Calculated properties

compound, symmetry, method, result
Sc3AuN, R-3c, r²SCAN, density 6.82 g/cm³
C16H20N8O8Zn, P-1, r²SCAN+rVV10, electron mass (at 18° from [011]) 4.5 m_e; electron mass (at 16° from the normal to the bc plane) 5.6 m_e; electron mass (at 15° from [1−11]) 11 m_e